| Formula | Space group | Method | Result |
|---|---|---|---|
| Cs2ThPuS4 | P2/m, #10 | DFT-HSE06 | computed bandgap energy 0.00 eV |
| Mo2GeC | P63/mmc | DFT-r2SCAN | hyperbolic spectral bandwidth Δ(ħω) 0.00 eV; average interband ε₂ between 800 and 2500 nm 37 |
| Rb3K4NaCl8 | R-3m, #166 | r²SCAN + SOC | spin-splitting energy ΔE (VB) 0.00 meV; valence-band spin-splitting coefficient α 0.00 eV Å; magnitude of the conduction-band spin splitting 0.00 meV; CB spin-splitting coefficient α 0.00 eV Å |
| NbWB3 | Cmcm, #63 | DFT-r2SCAN | modulus of elasticity in shear 220 GPa; tensile modulus 537 GPa; ν 0.22; D_calc 10.6 g cm⁻³; bulk modulus of elasticity 323 GPa; universal anisotropy index A^U 0.16 |
| C22H18N4O2 | P-1 | r²SCAN+rVV10 | energy separation between the two highest valence bands 1.13 eV |
| Ca3Be2TiSi2As6O20 | P-3c1, #165 | DFT-r2SCAN | C11 139 GPa; C12 25.3 GPa; C13 41.8 GPa; C33 101 GPa; C44 29.8 GPa; C14 3.6 GPa |
| Sr2Pd4BiSb3 | P-4m2 | DFT-r2SCAN | hyperbolic spectral bandwidth Δ(ħω) 0.00 eV; average interband ε₂ between 800 and 2500 nm 37 |
| Y3ReO8 | P21/c | r²SCAN shifted to the HSE06 gap | refractive index (589 nm, 5° from c) 2.42; refractive index (589 nm, nearly ⊥ bc plane) 2.46; refractive index along the b axis at 589 nm 2.47 |
| CdH2SeBr2 | Cmc2_1, #36 | r²SCAN + SOC | spin-splitting energy ΔE (VB) 7 meV; valence-band spin-splitting coefficient α 0.05 eV Å; magnitude of the conduction-band spin splitting 0.00 meV; CB spin-splitting coefficient α 0.07 eV Å |
| Pd3AgTe | P21/m | DFT-r2SCAN | intraband plasma frequency 3.97 eV; Fermi velocity vF (rms) 5.38 ×10⁵ m/s; product of resistivity and mean free path 18.0 ×10⁻¹⁶ Ω m²; ħω_p,min 2.64 eV; largest principal plasma frequency 4.83 eV; ρ0λ along the best axis 12.5 ×10⁻¹⁶ Ω m² |
| BaMoF7 | P21/m | r²SCAN+U | Curie temp. 0.91 K; TMF 1.4 K; Curie–Weiss temperature 1.4 K; magnon bandwidth 1.4 meV; spin-wave stiffness coefficient 2.5 meV Å²; micromagnetic exchange constant 0.01 pJ/m |
| Sc4Mg5Zr4 | I4/m | DFT-r2SCAN | D_calc 3.62 g cm⁻³ |